BaSi2B2O8 (Pnma) was studied in DFT (r2SCAN), where its vibrational free energy at 50 K equals 106 meV atom⁻¹, its vibrational free energy at 100 K equals 105 meV atom⁻¹, its vibrational free energy at 200 K equals 99 meV atom⁻¹, its vibrational free energy at 298 K equals 87 meV atom⁻¹, its vibrational free energy at 600 K equals 25 meV atom⁻¹ and its vibrational free energy at 1000 K equals -107 meV atom⁻¹. Within r2SCAN+SOC, holes in ScAs3O9 (Cc) (remark: The holes are so heavy that they may hop rather than move in bands, which the calculation assumes) is found to have a peak τ-scaled power factor σS²/τ at 300 K of 8.4 ×10¹⁰ W/(m K² s), a peak τ-scaled power factor σS²/τ at 600 K of 7.4 ×10¹⁰ W/(m K² s) and a peak τ-scaled power factor σS²/τ at 900 K of 6.5 ×10¹⁰ W/(m K² s).